Computed values

[PBE] tetragonal barium erbium niobate [I4/m, No. 87]: formation energy per atom = -3.1 eV per atom
[r2SCAN+rVV10] tetragonal Cs2HgSnSe4 [I-42m, No. 121]: formation energy per atom = -0.9 eV per atom
[r2SCAN+rVV10] orthorhombic PrLuSe3 [Cmcm, No. 63]: formation energy per atom = -2.2 eV per atom
[r2SCAN] hexagonal Zr6CoSb2 [P-62m, No. 189]: formation energy per atom = -0.6 eV per atom
[r2SCAN] CsKTa2Si4O14 [Amm2]: formation energy per atom = -3.0 eV per atom
[HSEsol] Na2LiGaP2 [P-4m2]: formation energy per atom = -0.6 eV per atom
[r2SCAN+U] trigonal Sr10Mn7Re8O44 [P-3, No. 147]: formation energy per atom = -2.4 eV per atom
[r2SCAN] cubic sodium selenoantimonate: formation energy per atom = -0.9 eV per atom
[r2SCAN] ThMn2H6 [Imm2]: formation energy per atom = -0.3 eV per atom
[r2SCAN] monoclinic Pr2NiScO6 [P21/c, No. 14]: formation energy per atom = -3.1 eV per atom
[PBE] hexagonal TbAuCd [P-62m, No. 189]: formation energy per atom = -0.7 eV per atom
[r2SCAN] orthorhombic Ta2MoBC [Cmcm, No. 63]: formation energy per atom = -0.6 eV per atom
[r2SCAN+rVV10] hexagonal Ba5Ru2O9Br2 [P63/mmc, No. 194]: formation energy per atom = -2.3 eV per atom
[PBE] tetragonal LiIrSn4 [I422, No. 97]: formation energy per atom = -0.2 eV per atom
[r2SCAN] monoclinic Ca2Ir2Ge [C2/c, No. 15], spin polarization neglected: formation energy per atom = -0.7 eV per atom
[r2SCAN] orthorhombic Ca2PF [Pnma, No. 62]: formation energy per atom = -2.4 eV per atom
[PBE] BaSn(PO4)2 [C2/m]: formation energy per atom = -2.4 eV per atom
[r2SCAN+rVV10] triclinic KGe3AsS5 [P1, No. 1]: formation energy per atom = -0.5 eV per atom
[r2SCAN] orthorhombic KPb2AcO6 [Pmn21, No. 31]: formation energy per atom = -1.8 eV per atom
[r2SCAN+rVV10] Sr2ZrCl8 [C2/c]: formation energy per atom = -2.5 eV per atom
[r2SCAN+rVV10] cubic Rb2SeCl6 [Fm-3m, No. 225]: formation energy per atom = -1.4 eV per atom
[PBE] rhombohedral Ba2NI [R-3m, No. 166]: formation energy per atom = -1.0 eV per atom
[PBE] cubic BeIn2O4 [Fd-3m, No. 227]: formation energy per atom = -1.6 eV per atom
[r2SCAN] tetragonal Cs2MgSnO4 [I-4, No. 82]: formation energy per atom = -2.0 eV per atom
[r2SCAN+U] monoclinic Li5Ni2Fe2O10 [C2, No. 5]: formation energy per atom = -1.6 eV per atom
[r2SCAN] orthorhombic Sr2HfO4 [Cmce, No. 64]: formation energy per atom = -3.4 eV per atom
[r2SCAN+rVV10] trigonal Ta9B3As5Te2 [P3m1, No. 156]: formation energy per atom = -0.7 eV per atom
[HSE06] rhombohedral Ra2BiTaO6 [R-3, No. 148]: formation energy per atom = -2.5 eV per atom
[r2SCAN+U] tetragonal NiFe2F6 [P42/mnm, No. 136]: formation energy per atom = -2.5 eV per atom
[HSEsol] orthorhombic Hg3S2I2 [Imma, No. 74]: formation energy per atom = -0.3 eV per atom
[r2SCAN] Sr2MnSbO6 [I4/mmm]: formation energy per atom = -2.5 eV per atom
[r2SCAN+rVV10] cubic Cs2KEuCl6 [Fm-3m, No. 225]: formation energy per atom = -2.4 eV per atom